With r2SCAN+rVV10, we obtain for a Ti atom (bonded to 4 O, and to O of the surface) of intact adsorbed Ti(OMe)4 on Si(100)-2×1 surface saturated with H–Si–Si–OH dimers, all oriented the same way within a row (surface coverage 0.85 nm⁻²) (remark: the surface is metastable, as it has a lower form; at best metastable, as a reacted form is lower) a min. Ti-O bond distance of 1.80 Å, a longest Ti–O bond of 1.86 Å, an adsorbate–substrate bond distance d(Ti–O) of 2.30 Å and a height relative to the topmost heavy atom of the surface before adsorption of 2.0 Å.
With r2SCAN+rVV10, we obtain for a surface Ti atom (bonded to 5 O, and to N of the adsorbate; 0.6 Å below the adsorbate-free surface's top heavy atom) beside intact adsorbed SiMe3(NMe2) on TiO2(101) (anatase, clean surface) (surface coverage 0.86 nm⁻²) a min. Ti-O bond distance of 1.83 Å, a longest Ti–O bond of 2.07 Å and a d(Ti–N_ads) of 2.39 Å.